Simulation summary

r2SCAN meta-GGA gives TlSc₄Se₃ (Cmmm, #65) a total magnetic moment per atom of 0.00 μ_B/atom.
r2SCAN+rVV10 predicts that rhombohedral Sb2Se3 (R-3m) has a total magnetic moment per atom of 0.00 μ_B/atom.
r2SCAN meta-GGA predicts that In2HfO5 (Cmcm) has a total magnetic moment per atom of 0.00 μ_B/atom.
r2SCAN meta-GGA gives LaMg2PN4 (I-42m) a total magnetic moment per atom of 0.00 μ_B/atom.
r2SCAN+rVV10 gives magnesite (MgCO₃) (R3̄c, #167) a total magnetic moment per atom of 0.00 μ_B/atom.
r2SCAN meta-GGA gives Pt₃In₄ (R3̄m, #166) a total magnetic moment per atom of 0.00 μ_B/atom.
HSEsol gives Mg₈Hg₈Cd₁₆OSe₃₁ (Cm, #8) a total magnetic moment per atom of 0.00 μ_B/atom.
r2SCAN meta-GGA gives CaFe₂B₆ (Immm, #71) a total magnetic moment per atom of 0.00 μ_B/atom.
r2SCAN meta-GGA predicts that Li₂HfMoO₆ (Pc, #7) has a total magnetic moment per atom of 0.00 μ_B/atom.
r2SCAN meta-GGA gives Pu₁₁Ru₄Sn₉ (Cmmm, #65) a total magnetic moment per atom of 2.36 μ_B/atom.
r2SCAN meta-GGA predicts that Ba₁₇MgCr₁₂S₃₆ (P1, #1) has a total magnetic moment per atom of 0.00 μ_B/atom.
r2SCAN meta-GGA gives K₂CN₂ (C2/m, #12) a total magnetic moment per atom of 0.00 μ_B/atom.
r2SCAN+rVV10 gives PbZrO₃ (Amm2, #38) a total magnetic moment per atom of 0.00 μ_B/atom.
r2SCAN+rVV10 predicts that Ag₂ZnGeSe₂S₂ (C2, #5) has a total magnetic moment per atom of 0.00 μ_B/atom.
r2SCAN meta-GGA gives Mg₁₅TaSi₁₆O₄₈ (Cm, #8) (remark: the magnetic order is undecided) a total magnetic moment per atom of 0.01 μ_B/atom.
HSE06 hybrid DFT gives Na4Sr2SiAs4 (Cc) a total magnetic moment per atom of 0.00 μ_B/atom.
r2SCAN meta-GGA predicts that Sn₂WO₅ (P2₁/c, #14) has a total magnetic moment per atom of 0.00 μ_B/atom.
r2SCAN meta-GGA gives B2 GdCd a total magnetic moment per atom of 3.93 μ_B/atom.
r2SCAN meta-GGA predicts that WBe₁₆Sn₇Ge₈As₃₂ (P4̄, #81) (remark: the magnetic order is undecided) has a total magnetic moment per atom of 0.03 μ_B/atom.
r2SCAN meta-GGA gives hexagonal LaCl₃ a total magnetic moment per atom of 0.00 μ_B/atom.
r2SCAN meta-GGA predicts that Hf₂₄MnSi₁₅ (Imm2, #44) has a total magnetic moment per atom of 0.07 μ_B/atom.
r2SCAN meta-GGA gives LaRh₆AlGe₃ (P6̄m2, #187) a total magnetic moment per atom of 0.00 μ_B/atom.
r2SCAN meta-GGA predicts that ScFe4Si2 (Pnnm) has a total magnetic moment per atom of 0.00 μ_B/atom.
r2SCAN meta-GGA predicts that LaRhGe2 (Cmcm) has a total magnetic moment per atom of 0.00 μ_B/atom.
r2SCAN meta-GGA gives CeIrGe (Pnma, #62) a total magnetic moment per atom of 0.29 μ_B/atom.
r2SCAN meta-GGA gives Sr₂Au₃Sb (Fmmm, #69) a total magnetic moment per atom of 0.00 μ_B/atom.
r2SCAN meta-GGA predicts that TiTa₄B₆ (Cmmm, #65) has a total magnetic moment per atom of 0.00 μ_B/atom.
r2SCAN meta-GGA gives Zr₃CoAs₂ (Pnma, #62) a total magnetic moment per atom of 0.00 μ_B/atom.
HSE06+D3 gives BiTeBr (P3m1, #156) a total magnetic moment per atom of 0.00 μ_B/atom.
r2SCAN+rVV10 gives CdIn4Sb4S (Imm2) a total magnetic moment per atom of 0.00 μ_B/atom.
r2SCANh gives Ag8Zn16Al7BO32 (I-42m) a total magnetic moment per atom of 0.00 μ_B/atom.
r2SCAN+rVV10 gives Rb₂HgSnTe₄ (I4̄2m, #121) a total magnetic moment per atom of 0.00 μ_B/atom.